Calculated properties

HgZn4STe4 (Imm2)
functional: r2SCAN+D3(BJ)
directional harmonic mean hole mass ⟨1/mh*⟩⁻¹: 0.206 m0

Cs5AuP2 (R-3m)
functional: PBEsol
directional harmonic mean hole mass ⟨1/mh*⟩⁻¹: 0.610 m0
polycrystalline shear modulus in the Voigt-Reuss-Hill approximation: 7.28 GPa
E_VRH: 19.34 GPa
c11: 32.11 GPa
c12: 16.40 GPa
c13: 6.84 GPa

KFeCl4 (P21/c)
functional: r2SCAN
directional harmonic mean hole mass ⟨1/mh*⟩⁻¹: 1.964 m0
largest local magnetic moment (spin contribution): 3.896 μB

Cs2MgI4 (I4/mmm)
functional: LDA
directional harmonic mean hole mass ⟨1/mh*⟩⁻¹: 0.911 m0

Bi2Te3 (R3m), atomically thin sheet, 1 ML
functional: HSE06+D3
remark: doubtful
directional harmonic mean hole mass ⟨1/mh*⟩⁻¹: 0.461 m0

Ga4BNP4 (Cm)
functional: r2SCAN+D3(BJ)-ATM
directional harmonic mean hole mass ⟨1/mh*⟩⁻¹: 0.256 m0

MgPb4S4Se (Imm2)
functional: PBEsol
directional harmonic mean hole mass ⟨1/mh*⟩⁻¹: 0.226 m0

Ti4FeRu3Al8 (P-43m)
functional: vdW-DF2
remark: doubtful: the gap is so narrow that the bands may be inverted
directional harmonic mean hole mass ⟨1/mh*⟩⁻¹: 0.779 m0

Hf2SnS4Se2 (Cm)
functional: r2SCAN+D3(BJ)
directional harmonic mean hole mass ⟨1/mh*⟩⁻¹: 0.966 m0

Zn5S2Te3 (I-4m2)
functional: PBEsol
directional harmonic mean hole mass ⟨1/mh*⟩⁻¹: 0.233 m0
polycrystalline shear modulus in the Voigt-Reuss-Hill approximation: 26.82 GPa
E_VRH: 69.95 GPa
c11: 104.3 GPa
c12: 29.32 GPa

NbSe2Cl2 (P-1), atomically thin sheet, thickness of 2 layers
functional: rev-vdW-DF2
remark: doubtful
directional harmonic mean hole mass ⟨1/mh*⟩⁻¹: 7.554 m0

K2PdSSe (Cm)
functional: r2SCAN
remark: doubtful
directional harmonic mean hole mass ⟨1/mh*⟩⁻¹: 1.981 m0

Cs2Ti2TeSe3 (P1)
functional: r2SCAN
remark: doubtful
directional harmonic mean hole mass ⟨1/mh*⟩⁻¹: 4.018 m0

CsRb2Au3Sb2 (R-3m)
functional: r2SCAN+D3(BJ)
directional harmonic mean hole mass ⟨1/mh*⟩⁻¹: 0.492 m0

KPbF2Br (Cmcm)
functional: optB86b-vdW
remark: doubtful
directional harmonic mean hole mass ⟨1/mh*⟩⁻¹: 1.643 m0

Sr2YScAg2S2Se4 (C2/m)
functional: r2SCAN
directional harmonic mean hole mass ⟨1/mh*⟩⁻¹: 0.451 m0
polycrystalline shear modulus in the Voigt-Reuss-Hill approximation: 29.32 GPa
E_VRH: 74.71 GPa
enthalpy of mixing ΔH_mix from the Cmcm end members SrYAgSSe2 and SrScAgSSe2: 1.555 meV atom⁻¹
isotropic Poisson ratio (VRH): 0.274
longitudinal wave speed cL in a polycrystal: 4.239 km/s

MgZn2HgTe4 (I-4)
functional: HSE06
directional harmonic mean hole mass ⟨1/mh*⟩⁻¹: 0.241 m0

Ba2H2BrCl3 (Pm)
functional: r2SCAN
remark: doubtful
directional harmonic mean hole mass ⟨1/mh*⟩⁻¹: 1.587 m0

Ta2O5 (C2/m)
functional: GLLB-SC
directional harmonic mean hole mass ⟨1/mh*⟩⁻¹: 1.385 m0

CsZnCd3PAs2 (Fmmm)
functional: N12
remark: doubtful: the gap is so narrow that the bands may be inverted
directional harmonic mean hole mass ⟨1/mh*⟩⁻¹: 0.247 m0

Po2Bi2S (R-3m), atomically thin sheet, thickness of 2 layers
functional: r2SCAN+rVV10
directional harmonic mean hole mass ⟨1/mh*⟩⁻¹: 0.234 m0

Zn6Te5S (P31m)
functional: LDA
directional harmonic mean hole mass ⟨1/mh*⟩⁻¹: 0.228 m0

BiSb7O4S8 (I4mm)
functional: r2SCAN+D3(BJ)
remark: doubtful: the gap is so narrow that the bands may be inverted
directional harmonic mean hole mass ⟨1/mh*⟩⁻¹: 0.051 m0

Ga4TaNb3O16 (C2)
functional: r2SCAN
remark: doubtful
directional harmonic mean hole mass ⟨1/mh*⟩⁻¹: 2.142 m0